Simulation summary

Within PBE0, SnGa4S7 (Pc) (+2% (001) biaxial strain) is found to have a theoretical lowest direct bandgap of 3.896 eV. In the lab, unstrained SnGa4S7 (monoclinic, Pc) shows a band gap of 3.1 eV.
AsGaO2S (P4mm) was studied in PBEsol+D3(BJ), where its theoretical lowest direct bandgap equals 2.111 eV.